trigonal ZrVInC (space group P-3m1, trigonal) by r2SCAN meta-GGA => e-ph resistivity at 300 K (I ∥ ab) 32.29 μΩ cm, phonon-limited resistivity along the c axis at 300 K 385.2 μΩ cm, electron-phonon coupling constant λ 0.814, mean free path of electrons at 300 K 5.928 nm
cubic titanium orthosilicate (TiSiO4) (space group F-43m, cubic), biaxially strained by +1.5% in the (001) plane by rigid-ion Morse (force field) => strain energy 2.435 meV atom⁻¹, half-trace of the in-plane stress tensor (compression negative) 1.297 GPa
tetragonal Li2TlAsO4 (space group I-42m, tetragonal) by HISS+SOC => theoretical energy gap 4.29 eV
tetragonal ordered AlP0.5As0.5 (space group P-4m2, tetragonal), biaxially strained by -1% in the (110) plane by DFT (PBEsol) => volume 21.4 Å³/atom